Calculated properties

cation-codoped polar orthorhombic ZrO2 containing Ga (6.25% of cation sites) and Nb (6.25% of cation sites), zero pressure, one Zr28Ga2Nb2O64 SQS by r²SCAN+rVV10 -> orientationally averaged static dielectric constant, clamped cell 26.5, low-frequency dielectric constant along [100], the long axis, at constant strain 21.2, κ along b (static, fixed strain) 28.7, static dielectric constant along the polar c axis at fixed strain 29.7
polar orthorhombic (Pca21) Hf0.5Zr0.5O2 with B on 6.25% of the cation sites and compensating vacancies on 1.56% of the O sites, stress-free, one quasi-random Hf15Zr15B2O63 cell by r2SCAN meta-GGA -> orientationally averaged static dielectric constant, clamped cell 23.4, low-frequency dielectric constant along [100], the long axis, at constant strain 19.3, κ along b (static, fixed strain) 24.4, static dielectric constant along the polar c axis at fixed strain 26.4